Simulation summary

Within r2SCAN, TlIF6 (space group No. 166) is found to have a harmonic mean of the directional hole effective masses of 4.215 mₑ. Within optPBE-vdW, LiK2Sb (space group No. 63) is found to have a harmonic mean of the directional hole effective masses of 1.607 mₑ, an arithmetic mean of the Voigt and Reuss shear moduli of 8.77 GPa, a Hill Young's modulus EH of 22.11 GPa, a Poisson's ratio from the Hill-averaged bulk and shear moduli of 0.260 and a speed of sound (longitudinal, polycrystalline) of 3.359 km s⁻¹. Within r2SCAN, Al5Ga3PAs7 (space group No. 160) (under 4.5 GPa pressure) is found to have a harmonic mean of the directional hole effective masses of 0.276 mₑ. NbBiCa2O6 (space group No. 12) was studied in SCAN, where its harmonic mean of the directional hole effective masses equals 0.514 mₑ. Nb2Ca3O8 (space group No. 166) was studied in optB88-vdW (remark: doubtful), where its harmonic mean of the directional hole effective masses equals 1.883 mₑ. KClF6 (space group R-3m) (+1.6% biaxial strain in the (11-20) plane, other dimensions held) was studied in BLYP+D3 (remark: doubtful), where its harmonic mean of the directional hole effective masses equals 4.133 mₑ. carbon dioxide-III was studied in LDA, where its harmonic mean of the directional hole effective masses equals 3.224 mₑ. Within r2SCAN, SrNiO3 (space group P63mc) (-0.75% biaxial strain in the (11-20) plane) (remark: doubtful) is found to have a harmonic mean of the directional hole effective masses of 4.053 mₑ. Within HSE06, cadmium carbodiimide (space group No. 166) (under biaxial strain of -0.8% in the (0001) plane) (remark: doubtful) is found to have a harmonic mean of the directional hole effective masses of 0.689 mₑ. Within PBEsol, ZnPbSe2 (space group No. 122) is found to have a harmonic mean of the directional hole effective masses of 1.129 mₑ. uranium difluoride dioxide (space group No. 166) was studied in TASK, where its harmonic mean of the directional hole effective masses equals 4.119 mₑ. Within SG4, LiAgAlInS4 (space group I-4) is found to have a harmonic mean of the directional hole effective masses of 1.526 mₑ. InAl5AsSb5 (space group P3m1) was studied in r2SCAN, where its harmonic mean of the directional hole effective masses equals 0.184 mₑ. Ge2N2O (space group Cmc21) (+2% uniaxial strain along [010], other dimensions held) was studied in mBJ (remark: doubtful), where its harmonic mean of the directional hole effective masses equals 3.220 mₑ. Tl4SrBaS4 (space group No. 10) was studied in r2SCAN, where its harmonic mean of the directional hole effective masses equals 0.371 mₑ. CaInAlSe4 (space group I-4) (+2% biaxial strain in the (100) plane, other dimensions held) was studied in LDA (remark: doubtful), where its harmonic mean of the directional hole effective masses equals 1.319 mₑ. ZnSr2AsPO8 (space group No. 160) was studied in r2SCAN (remark: doubtful), where its harmonic mean of the directional hole effective masses equals 6.875 mₑ. C6H2Br2N2O (space group No. 19) was studied in OFR2 (remark: doubtful), where its harmonic mean of the directional hole effective masses equals 6.115 mₑ. Within PBEsol+D3(BJ), C8H8N2O2 (space group No. 15) (under 4.5 GPa pressure) (remark: doubtful) is found to have a harmonic mean of the directional hole effective masses of 2.233 mₑ. Within GLLB-SC, SnCd2SiP4 (space group No. 82) is found to have a harmonic mean of the directional hole effective masses of 0.389 mₑ. Within r²SCAN+D3(BJ), SnS2O6 (space group No. 164) (remark: doubtful: two programs disagree under rev-vdW-DF2) is found to have a harmonic mean of the directional hole effective masses of 4.285 mₑ. Within r2SCAN, Al5GaP4As2 (space group No. 8) (under biaxial strain of +2% in the (001) plane) is found to have a harmonic mean of the directional hole effective masses of 0.377 mₑ, a strain energy of 8.110 meV atom⁻¹ and an average in-plane stress (σxx + σyy)/2 (tensile > 0) of 3.009 GPa. SnZn4SiO8 (space group No. 156) was studied in BLYP+D3, where its harmonic mean of the directional hole effective masses equals 1.541 mₑ. Within r2SCAN, AgBiSeTe (space group No. 166) is found to have a harmonic mean of the directional hole effective masses of 0.443 mₑ.